Simulation summary

crystal	space group	system	functional	density of states within about 0.2 eV of the Fermi level [states/eV per atom]	spin polarisation near the Fermi level [%]	largest spin moment on one atom [μB]
Hf3VCo4	P4/mmm	biaxial ε_∥ = +2%, (001) plane	HISS	0.244	67.91	1.685